1. monoclinic YB12H12 (C2/c): r²SCAN shifted to the HSE06 gap computed absorption threshold measured from the band-gap energy 0.10 eV, threshold energy for direct absorption of 10 per micrometer 3.72 eV, direct absorption coefficient at 589 nm 6.4 per μm, theoretical maximum power conversion efficiency of a 0.5 μm thick solar cell from direct absorption 25.0 %